Simulation summary

GGA-PBEsol predicts that Ag4KCs3O4 in Imm2 has an enthalpy of formation of -0.78 eV atom⁻¹.
r2SCAN+SOC predicts that a (111)-oriented surface of Sn2Au in Fm-3m (3.9 Å thick) has a vacuum work function of 4.33 eV.